{"formula": "IrPtSn4", "sg": "P4/mmm, No. 123", "case": "substitutional Ni impurity at the Ir site, substituted fraction x = 1/4", "xc": "HSE", "density of states within about 0.4 eV of the Fermi level [states/eV per atom]": 0.253}